Fe2V(PO4)3 (C2/c, No. 15) by r2SCAN+U shifted to the HSE06 gap → index of refraction at 589 nm almost perpendicular to the ab-plane 1.82, refractive index n along [010] at λ = 589 nm 1.84, refractive index n at 4° from [100] (λ = 589 nm) 1.87
NiHf2N2 (I4/mmm, No. 139) by r²SCAN → ⟨q_Bader⟩(Ni) -0.44 e, ⟨q_Bader⟩(Hf) 2.04 e, ⟨q_Bader⟩(N) -1.81 e
C32H26CoF6N4O6 (P-1, No. 2) by r2SCAN+rVV10 → VBM offset between the two spin channels 0.58 eV, conduction band edge splitting ΔE_c between spin channels 0.06 eV
Hf4Ni3Rh (Pmm2) by r²SCAN → Hf 5d PDOS at E_F (states/eV/Hf atom) 0.83, Ni 3d PDOS at E_F (states/eV/Ni atom) 0.25, Rh 4d PDOS at E_F (states/eV/Rh atom) 0.20
Y2Co2O7 (R-3) by r2SCAN+U → electron occupation of the 4d subshell per yttrium atom 1.1, Y 4d-band center vs. VBM (occupied states) -3.01 eV, electron occupation of the 3d subshell per cobalt atom 6.9, Co 3d-band center vs. VBM (occupied states) -3.32 eV, electron occupation of the 2p subshell per oxygen atom 4.9, O 2p-band center vs. VBM (occupied states) -2.49 eV
LiMn2F7 (C2/c, No. 15) by r2SCAN+U → Mn magnetic moment 3.29 μ_B
CaZrAu2Ga2 (P-6m2, No. 187) by r²SCAN → calculated electronic band gap E_g with SOC included 0.00 eV
SnGe2S6 (C2/c) by r2SCAN+rVV10 → EFG V_zz (Sn) -4.44 ×10²¹ V/m², asymmetry parameter of the electric field gradient at Sn 0.72, EFG V_zz (Ge) 3.00 ×10²¹ V/m², asymmetry parameter of the electric field gradient at Ge 0.92, magnitude of C_Q(Ge) 14.2 MHz, highest Ge NQR frequency 2.20 MHz